First-principles data

Calculations on C3H6IN3S2 in C2/c with r2SCAN+rVV10 yield an electron DOS mass m_de of 6.4 m_0, an effective DOS N_c (T = 300 K) of 4.1e+20 cm⁻³, an energy separation to the next conduction band of 0.00 eV, an effective mass of a hole (m*_h) of 6.5 m_0, a density-of-states mass m_d* for holes of 6.0 m_0 and an effective DOS N_v (T = 300 K) of 3.7e+20 cm⁻³.
Calculations on C26H16N4O4 in P-1 with r2SCAN+rVV10 yield an electron DOS mass m_de of 5.7 m_0, an effective DOS N_c (T = 300 K) of 3.4e+20 cm⁻³, an energy separation to the next conduction band of 1.82 eV, an effective mass of a hole (m*_h) of 6.1 m_0, a density-of-states mass m_d* for holes of 4.6 m_0 and an effective DOS N_v (T = 300 K) of 2.5e+20 cm⁻³.
With r²SCAN, we obtain for K3Pr2PmO6 in C2/m an electron DOS mass m_de of 1.5 m_0, an effective DOS N_c (T = 300 K) of 4.7e+19 cm⁻³, an energy separation to the next conduction band of 0.65 eV, an effective mass of a hole (m*_h) of 3.4 m_0, a density-of-states mass m_d* for holes of 7.2 m_0 and an effective DOS N_v (T = 300 K) of 4.9e+20 cm⁻³.
With r2SCAN+U, we obtain for MnInF5 in Immm an electron DOS mass m_de of 0.52 m_0, an effective DOS N_c (T = 300 K) of 9.4e+18 cm⁻³, a spacing of the two lowest conduction bands in the spin channel of the CBM of 2.24 eV, an effective mass of a hole (m*_h) of 4.3 m_0, a density-of-states mass m_d* for holes of 6.3 m_0 and an effective DOS N_v (T = 300 K) of 3.9e+20 cm⁻³.
With r²SCAN, we obtain for Ce2PdS4 in Fdd2 an electron DOS mass m_de of 22 m_0, an effective DOS N_c (T = 300 K) of 2.5e+21 cm⁻³, a spacing of the two lowest conduction bands in the spin channel of the CBM of 0.00 eV, an effective mass of a hole (m*_h) of 3.5 m_0, a density-of-states mass m_d* for holes of 5.2 m_0 and an effective DOS N_v (T = 300 K) of 2.9e+20 cm⁻³.
Calculations on MnZrO4 in P2/c with r2SCAN+U yield an electron DOS mass m_de of 4.5 m_0, an effective DOS N_c (T = 300 K) of 2.4e+20 cm⁻³, a spacing of the two lowest conduction bands in the spin channel of the CBM of 0.04 eV, an effective mass of a hole (m*_h) of 4.3 m_0, a density-of-states mass m_d* for holes of 5.8 m_0 and an effective DOS N_v (T = 300 K) of 3.5e+20 cm⁻³.
With r2SCAN+rVV10, we obtain for C14H17ClO3S in P21 an electron DOS mass m_de of 9.8 m_0, an effective DOS N_c (T = 300 K) of 7.7e+20 cm⁻³, an energy separation to the next conduction band of 0.00 eV, an effective mass of a hole (m*_h) of 11 m_0, a density-of-states mass m_d* for holes of 8.3 m_0 and an effective DOS N_v (T = 300 K) of 6e+20 cm⁻³.
With r2SCAN+U+rVV10, we obtain for Mn2ZrF8·6H2O in C2/c an electron DOS mass m_de of 25 m_0, an effective DOS N_c (T = 300 K) of 3.1e+21 cm⁻³, a spacing of the two lowest conduction bands in the spin channel of the CBM of 0.00 eV, an effective mass of a hole (m*_h) of 40 m_0, a density-of-states mass m_d* for holes of 22 m_0 and an effective DOS N_v (T = 300 K) of 2.6e+21 cm⁻³.
Calculations on Cs4Ag6S5 in P31m with r2SCAN+rVV10 yield an electron DOS mass m_de of 1.6 m_0, an effective DOS N_c (T = 300 K) of 4.9e+19 cm⁻³, an energy separation to the next conduction band of 0.20 eV, an effective mass of a hole (m*_h) of 2.3 m_0, a density-of-states mass m_d* for holes of 3.5 m_0 and an effective DOS N_v (T = 300 K) of 1.6e+20 cm⁻³.
Calculations on LiTl2SbSe4 in I-4 with r2SCAN+rVV10 yield an electron DOS mass m_de of 1.1 m_0, an effective DOS N_c (T = 300 K) of 2.9e+19 cm⁻³, an energy separation to the next conduction band of 1.31 eV, an effective mass of a hole (m*_h) of 0.79 m_0, a density-of-states mass m_d* for holes of 1.2 m_0 and an effective DOS N_v (T = 300 K) of 3.5e+19 cm⁻³.
Calculations on BaSrBiInO6 in P42/nnm with r²SCAN yield an electron DOS mass m_de of 0.34 m_0, an effective DOS N_c (T = 300 K) of 4.9e+18 cm⁻³, an energy separation to the next conduction band of 2.33 eV, an effective mass of a hole (m*_h) of 1.9 m_0, a density-of-states mass m_d* for holes of 3.1 m_0 and an effective DOS N_v (T = 300 K) of 1.4e+20 cm⁻³.
With r2SCAN+U+rVV10, we obtain for Fe(H3PO4)2(H2PO4)2 in P-1 an electron DOS mass m_de of 17 m_0, an effective DOS N_c (T = 300 K) of 1.8e+21 cm⁻³, a spacing of the two lowest conduction bands in the spin channel of the CBM of 0.01 eV, a separation between the spin-up and spin-down conduction band minima of 0.35 eV, a density-of-states mass m_d* for holes of 23 m_0 and an effective DOS N_v (T = 300 K) of 2.7e+21 cm⁻³.